DFT results

When LaCoNiGa5 (C2) is calculated with hybrid DFT (HSE06), the computed band gap is 0.00 eV. When Hf6RuTeSe (P-6) is calculated with r2SCAN-L, the computed band gap is 0.00 eV. When MoCr2C (Cmcm) (+1.5% uniaxial strain along [100], other dimensions held) is calculated with DFT (PBEsol), the computed band gap is 0.00 eV. We ran TM on SnGeP4Te8 (C2/m) (remark: doubtful: the gap is so narrow that the bands may be crossed or inverted) and found that its computed band gap is 0.10 eV. As measured, CdTe (zinc blende, F-43m) has a band gap of 1.5 eV. When cadmium telluride (I4/mmm) is calculated with LAK, the computed band gap is 0.00 eV. We ran RS-DDH on monoclinic Nb12WO33 (-0.5% isotropic strain within the (100) plane) and found that its computed band gap is 3.77 eV. Experimentally, Ga0.6In0.4As (alloy, F-43m) has a band gap of 0.9 eV (polycrystal, direct, n-type, extrapolated to 0 K, optical absorption). When In2Ga3As5 (Imm2) is calculated with hybrid DFT (HSE06), the computed band gap is 0.75 eV. When PbSi4O9 (C2) is calculated with GW (G₀W₀@HSE06), the computed band gap is 5.65 eV.